Relaxed structures from a DFT study of a Si vacancy near the interface of Al2O3 on Si(001)

They can include metastable forms and reference structures, such as a clean host or a free molecule. Learned potentials proposed many of the starting structures, and made any amorphous part.

A periodic cell (Al108H8O186Si207, charge +1, net moment 1 μB), relaxed in HSE06:
509
Lattice="10.8885 10.8885 0 -10.8885 10.8885 0 0.0498 0.3116 31.9149" pbc="T T T"
O -1.152 1.712 -0.002
O 1.414 4.239 0.108
O -6.879 7.128 0.142
O 4.016 7.112 0.143
O 1.423 15.157 0.108
Si 5.095 5.943 0.539
Si -4.888 10.445 0.514
Si 6.003 10.442 0.517
Si -2.525 2.602 0.559
Si 0.212 5.304 0.552
Si -5.808 5.957 0.554
Si -2.516 13.494 0.556
Si 0.213 16.21 0.556
Si -0.199 0.483 0.686
Si 2.54 3.196 0.732
Si -7.875 8.28 0.746
Si 3.019 8.265 0.742
Si -3.163 8.79 0.69
Si 7.741 8.794 0.684
Si -0.194 11.373 0.692
Si 2.548 14.131 0.759
Si 1.359 6.97 1.831
Si -4.015 12.247 1.846
Si 1.366 17.878 1.845
Si -1.355 4.194 1.901
Si -4.118 7.009 1.879
Si 6.792 6.998 1.851
Si -1.404 9.74 1.913
Si 9.499 9.742 1.917
Si 6.86 12.258 1.857
Si -1.34 15.082 1.897
Si 1.414 1.567 1.995
Si 4.1 4.357 1.989
Si -6.589 9.699 2.017
Si 4.297 9.693 2.011
Si 1.427 12.469 1.986
Si 4.084 15.307 2.049
Si -2.711 5.621 3.191
Si 0.023 8.342 3.193
Si -5.363 13.754 3.155
Si 5.498 13.764 3.171
Si -2.693 16.513 3.179
Si 0.037 19.239 3.214
Si -0.014 2.878 3.34
Si 2.706 5.675 3.324
Si -8.049 11.069 3.257
Si 2.836 11.065 3.25
Si 0.01 13.784 3.337
Si -5.368 8.312 3.419
Si 5.529 8.285 3.382
Si -2.693 11.066 3.381
Si 8.191 11.051 3.371
Si 2.698 16.646 3.4
Si -4.067 4.261 4.566
Si -1.351 6.989 4.575
Si -9.447 9.702 4.592
Si 1.417 9.692 4.562
Si -6.712 12.442 4.599
Si 4.144 12.454 4.611
Si -4.027 15.129 4.551
Si -1.336 17.876 4.579
Si -1.355 1.554 4.708
Si 1.348 4.274 4.653
Si 4.098 6.975 4.687
Si -4.025 9.678 4.743
Si 6.864 9.661 4.718
Si -1.308 12.421 4.691
Si 1.379 15.176 4.668
Si -6.807 7.098 4.802
Si 0.033 0.097 5.969
Si -2.739 2.924 6.005
Si 2.813 2.911 5.956
Si -5.422 5.612 5.982
Si 0.004 5.644 5.99
Si 5.492 5.575 5.951
Si -2.652 8.315 6.035
Si 8.225 8.296 6.023
Si 2.741 8.353 5.992
Si 0.076 11.034 5.973
Si -5.39 11.111 6.046
Si 5.47 11.066 5.997
Si -2.653 13.833 5.976
Si 2.763 13.79 5.981
Si 0.036 16.557 5.994
Si -8.126 8.545 6.189
Si 1.223 1.694 7.157
Si 4.15 4.243 7.34
Si -1.376 4.292 7.334
Si 6.836 6.929 7.344
Si 1.396 6.98 7.348
Si -1.27 9.684 7.348
Si 1.414 12.405 7.339
Si -3.973 12.455 7.335
Si 4.118 15.143 7.34
Si -4.074 6.981 7.35
Si 4.103 9.697 7.352
Si 9.569 9.67 7.37
Si 6.819 12.424 7.367
Si -1.307 15.176 7.353
Si 1.406 17.912 7.375
Si -6.777 10.026 7.637
Si -0.022 2.893 8.728
Si -2.714 5.63 8.739
Si 2.772 5.593 8.677
Si 0.057 8.333 8.721
Si 5.469 8.308 8.689
Si -5.422 8.383 8.733
Si -2.636 11.047 8.694
Si 2.748 11.04 8.719
Si 8.2 11.044 8.698
Si -5.422 13.715 8.669
Si 0.038 13.768 8.692
Si 5.456 13.79 8.712
Si -2.71 16.464 8.718
Si 2.771 16.507 8.699
Si 0.018 19.212 8.734
Si -6.796 12.094 9.707
Si 1.425 4.204 10.017
Si 6.847 9.662 10.044
Si 4.111 12.406 10.046
Si 1.404 15.131 10.036
Si -1.354 1.494 10.101
Si -4.059 4.24 10.074
Si 4.13 6.933 10.065
Si -6.756 6.965 10.074
Si -1.302 6.971 10.056
Si -3.961 9.649 10.058
Si 1.398 9.678 10.098
Si -1.303 12.4 10.087
Si -4.069 15.079 10.06
Si -1.36 17.855 10.067
Si 1.313 20.528 10.149
Si -8.136 13.535 11.197
Si -5.386 11.022 11.296
Si -2.733 2.863 11.446
Si -5.363 5.625 11.448
Si 0.058 5.583 11.364
Si -8.138 8.297 11.426
Si 2.758 8.284 11.419
Si 8.18 8.305 11.446
Si 5.508 11.064 11.368
Si -2.719 13.734 11.429
Si 2.738 13.743 11.395
Si -5.378 16.46 11.428
Si 0.032 16.499 11.369
Si -2.64 8.299 11.463
Si 0.035 11.028 11.479
Si 10.872 11.013 11.494
Si -6.754 14.938 12.576
Si -1.349 4.279 12.699
Si -6.702 9.676 12.658
Si 4.177 9.674 12.67
Si 4.154 15.073 12.694
Si -1.36 15.17 12.698
Si 1.385 6.909 12.77
Si -9.481 12.375 12.771
Si -4.088 12.354 12.787
Si 1.404 12.406 12.815
Si 6.814 12.369 12.837
Si -4.012 17.821 12.848
Si 1.361 17.817 12.783
Si -3.981 6.957 12.856
Si -1.348 9.675 12.858
Si 9.48 9.66 12.865
Si 2.816 5.43 13.932
Si -0.043 2.919 14.031
Si -8.033 10.974 14.045
Si 2.811 16.403 14.011
Si -5.363 8.412 14.098
Si 5.508 8.396 14.098
Si 2.859 10.983 14.058
Si -5.458 13.724 14.132
Si -0.059 13.823 14.051
Si -2.608 5.558 14.224
Si 0.002 8.255 14.165
Si -2.757 11.022 14.245
Si 5.439 13.757 14.167
Si -2.622 16.443 14.219
Si -0.028 19.155 14.166
Si 8.122 11.025 14.281
Si 4.139 6.896 15.206
Si 1.437 4.162 15.34
Si -6.738 6.959 15.255
Si -9.45 9.655 15.348
Si 1.454 9.65 15.357
Si 1.429 15.067 15.356
Si -1.393 1.638 15.5
Si -6.796 12.346 15.541
Si 4.095 12.361 15.55
Si -1.406 12.529 15.497
Si -4.07 15.057 15.499
Si 6.837 15.076 15.525
Si -1.288 6.927 15.675
Si -4.123 9.678 15.701
Si 6.744 9.667 15.712
Si -1.303 17.814 15.68
Si -10.431 11.472 16.392
Si 0.451 11.467 16.388
Si -5.189 5.897 16.638
Si 5.683 5.872 16.621
Si 2.679 8.085 16.584
Si -8.739 13.152 16.554
Si 2.141 13.157 16.554
Si 2.671 19.011 16.61
Si 0.516 5.778 16.745
Si 0.512 16.681 16.757
Si -2.91 8.098 17.015
Si -2.945 13.6 17.026
Si 7.957 13.605 17.035
Si -2.932 18.974 17.019
O 1.564 6.991 17.129
Si -5.296 11.311 17.083
Si 5.593 11.32 17.085
O 1.562 17.897 17.133
O -4.036 6.911 17.265
O -4.055 17.778 17.252
O -3.924 12.257 17.494
O 6.971 12.26 17.493
H 4.904 5.321 17.746
O 3.61 8.649 17.759
O -7.304 8.7 17.793
H -10.748 11.171 17.816
H 0.13 11.183 17.815
H 4.925 16.229 17.763
O 2.179 2.342 18.213
O 0.438 5.02 18.192
O 2.172 13.231 18.213
O 0.437 15.923 18.206
O 8.503 8.735 18.385
O -2.366 8.754 18.378
O -2.621 14.234 18.447
O -2.601 3.336 18.461
O -5.695 11.257 18.714
O 5.193 11.266 18.715
Al 1.063 3.615 19.244
Al 1.062 14.505 19.248
O -9.401 10.025 19.281
O 1.505 10.024 19.271
Al -9.274 11.733 19.283
Al 1.613 11.734 19.284
Al 3.734 8.253 19.434
Al -3.862 11.768 19.401
Al 7.028 11.77 19.402
Al -7.156 8.255 19.452
O 2.499 4.656 19.599
O -5.457 7.6 19.61
O 5.434 7.601 19.609
O -2.106 11.49 19.598
O 8.785 11.485 19.596
O 2.499 15.545 19.601
O 0.346 2.04 19.675
Al 1.162 6.035 19.747
O 0.344 12.929 19.679
O -5.479 15.584 19.821
O 5.404 15.587 19.824
Al 1.161 16.924 19.756
O -2.969 5.602 19.858
Al -2.239 9.625 19.923
Al 8.643 9.621 19.924
O -2.97 16.493 19.855
O 2.247 7.466 19.982
Al -4.631 17.032 20.049
O 2.245 18.354 19.993
Al -3.244 3.765 20.14
Al -4.63 6.142 20.051
O -0.195 7.193 20.087
Al -3.256 14.655 20.133
O -0.197 18.081 20.093
Al 0.862 8.773 20.345
O -3.979 10.154 20.296
O 6.906 10.157 20.297
O -4.309 13.178 20.302
O 6.586 13.18 20.305
Al -6.441 11.093 20.405
Al 4.444 11.096 20.402
Al 0.855 19.66 20.352
O -7.986 11.937 20.495
O 2.901 11.942 20.496
Al -1.054 1.586 20.622
Al 3.905 4.418 20.581
O 0.277 4.665 20.567
Al -1.057 12.479 20.625
Al 3.902 15.308 20.584
O 0.28 15.551 20.575
Al -1.764 6.621 20.699
O -6.6 9.398 20.683
O 4.284 9.4 20.667
Al -1.77 17.512 20.698
O -0.713 9.618 20.796
O -0.722 20.501 20.803
Al -4.861 8.712 20.961
Al 6.021 8.716 20.959
O -2.805 8.099 21.076
O -1.824 14.009 21.144
O -2.811 18.989 21.079
O -1.816 3.117 21.152
O -6.749 13.912 21.63
O 4.143 13.914 21.633
O -4.769 6.602 21.794
O 6.117 6.601 21.793
O -5.651 11.612 21.911
O 5.233 11.614 21.91
O -0.268 0.915 22.033
O 3.416 5.486 22.012
O -0.272 11.807 22.036
O -3.954 14.936 22.049
O 3.415 16.375 22.015
Al -0.442 4.427 22.14
O 1.38 9.192 22.105
Al -8.07 12.782 22.053
Al 2.827 12.781 22.058
Al -5.03 13.38 22.057
Al 5.86 13.382 22.058
O 6.939 14.935 22.05
Al -0.447 15.328 22.145
O 1.378 20.079 22.11
O -1.796 5.68 22.226
O -1.801 16.574 22.225
O 1.541 3.106 22.383
O 1.547 13.991 22.389
Al -0.24 10.023 22.51
Al -0.241 20.911 22.513
O -4.664 9.132 22.727
O 6.214 9.134 22.725
Al 4.663 6.459 22.755
Al 4.665 17.345 22.757
Al -2.678 8.436 22.881
Al 8.209 8.437 22.882
Al -4.214 10.924 22.904
Al 6.665 10.924 22.906
O -3.518 12.552 22.9
O 7.366 12.551 22.903
Al -2.556 3.111 22.962
Al 2.182 4.635 22.982
Al -2.558 14.003 22.955
Al 2.181 15.523 22.986
Al -3.656 5.566 23.096
O 0.727 5.594 23.05
Al -3.659 16.457 23.095
O 0.727 16.486 23.054
O -0.888 8.294 23.173
O -0.89 19.185 23.181
O -6.896 7.958 23.255
O 3.987 7.959 23.255
O -2.533 10.208 23.25
O 8.345 10.207 23.252
O -8.713 11.761 23.317
O 2.179 11.757 23.318
O -0.81 3.153 23.428
Al -8.454 8.757 23.404
Al 2.428 8.756 23.404
O -0.811 14.049 23.421
Al 0.434 1.79 23.502
Al 0.44 12.689 23.494
Al 0.022 6.983 23.939
Al 0.026 17.876 23.945
O -3.224 7.143 23.955
O -5.588 13.617 23.966
O 5.297 13.615 23.971
O 5.498 16.449 23.989
O -5.393 16.452 23.988
O -3.229 18.033 23.954
O -0.131 10.809 24.238
O -0.142 21.705 24.238
O -2.916 4.345 24.302
Al -5.9 9.17 24.272
Al 4.982 9.169 24.273
O -2.915 15.236 24.3
O 2.993 4.147 24.452
O -5.151 10.82 24.488
O 5.725 10.821 24.488
O 2.994 15.036 24.454
O 1.471 7.828 24.57
O 1.476 18.72 24.573
O -7.681 9.744 24.716
O 3.196 9.736 24.727
Al -6.125 15.088 24.707
Al 4.763 15.088 24.712
Al -1.744 10.469 24.834
Al 9.135 10.471 24.832
Al -8.73 11.32 25.074
Al 2.144 11.321 25.075
Al -5.793 12.307 25.084
Al 5.083 12.306 25.089
O 1.059 2.044 25.285
O 1.052 12.939 25.279
O -0.611 6.146 25.355
O -0.609 17.035 25.358
Al -2.004 5.064 25.587
Al -3.48 7.678 25.642
Al 7.407 7.679 25.642
O -5.168 8.29 25.644
O 5.719 8.293 25.645
Al -2.002 15.953 25.587
O -2.317 9.034 25.697
O 8.569 9.035 25.698
O -7.426 12.448 25.667
O 3.45 12.447 25.673
Al 2.347 3.126 25.844
Al 2.341 14.018 25.847
Al 2.016 8.443 26.186
O -2.339 11.471 26.189
O 8.542 11.473 26.188
Al 2.017 19.326 26.193
O -3.148 6.102 26.442
O -9.431 10.222 26.439
O 1.45 10.225 26.443
O -3.145 16.992 26.441
O -6.363 15.233 26.484
O 4.524 15.232 26.489
O 1.867 4.874 26.637
O -5.001 12.892 26.568
O 5.876 12.889 26.573
O 1.867 15.766 26.629
O -1.009 4.227 26.811
O 3.484 7.437 26.753
O -1.007 15.117 26.813
O 3.485 18.323 26.757
Al 0.286 5.754 26.922
Al 0.289 16.638 26.924
Al 3.435 5.706 27.061
Al 3.431 16.591 27.066
O 0.813 7.525 27.179
Al -3.521 12.252 27.189
Al 7.359 12.251 27.189
O 0.815 18.411 27.183
Al -5.678 8.117 27.422
Al 5.209 8.119 27.422
Al -2.647 9.758 27.351
Al 8.241 9.759 27.352
O -3.63 8.293 27.667
O 7.26 8.293 27.67
Al -10.46 10.869 27.741
Al 0.426 10.869 27.749
O -8.098 13.753 27.704
Al -6.13 13.757 27.687
O 2.782 13.755 27.715
Al 4.754 13.759 27.695
O -0.938 9.735 27.947
O -0.935 20.623 27.943
Al -1.212 2.987 27.993
Al -1.205 13.88 28.001
Al -3.259 6.596 28.166
O -3.817 10.886 28.233
O 7.071 10.886 28.235
O -2.912 13.537 28.179
O 7.969 13.538 28.174
Al -3.255 17.484 28.164
O -0.256 1.534 28.324
O -5.215 6.547 28.272
O 5.672 6.545 28.26
O -0.25 12.426 28.332
O -6.18 9.426 28.393
O 4.709 9.425 28.397
O -1.445 6.906 28.541
Al -0.235 8.146 28.474
O -1.441 17.795 28.542
Al -0.233 19.036 28.476
Al 1.918 4.213 28.748
O 0.51 5.245 28.687
O 0.515 16.13 28.691
O 3.345 5.275 28.831
O -6.43 12.248 28.799
O 4.457 12.247 28.805
Al 1.922 15.097 28.775
O 3.345 16.164 28.838
O -9.08 10.967 28.945
O 1.808 10.962 28.949
Al -8.158 12.446 28.95
Al 2.728 12.442 28.957
O -5.259 14.673 28.965
O 5.626 14.675 28.973
Al -5.414 10.752 29.136
Al 5.475 10.752 29.14
O -2.914 5.234 29.293
O -2.909 16.123 29.292
Al 5.02 5.405 29.416
Al 5.019 16.296 29.431
Al -3.575 14.534 29.534
Al 7.312 14.532 29.534
Al -1.066 5.424 29.622
Al -1.061 16.316 29.628
O -0.987 3.518 29.681
O -0.979 14.411 29.689
O 1.664 2.739 29.841
O 0.561 8.618 29.878
O 1.673 13.621 29.865
O 0.567 19.513 29.876
Al -0.002 2.105 30.154
Al -0.001 12.992 30.167
Al -9.488 9.975 30.385
Al 1.397 9.967 30.387
O -5.175 10.911 30.86
O 5.721 10.912 30.863
O -10.485 11.369 31.043
O 0.406 11.36 31.049
O -5.379 16.474 31.042
O 5.496 16.475 31.062
O -0.606 6.009 31.187
H -2.691 8.701 31.232
H 8.23 8.736 31.222
O -3.346 14.077 31.168
O 7.538 14.074 31.168
O -0.599 16.918 31.187
O -8.307 9.646 31.549
O 2.584 9.625 31.541
H -7.517 13.749 31.561
H 3.426 13.844 31.594
O -1.095 12.912 31.906
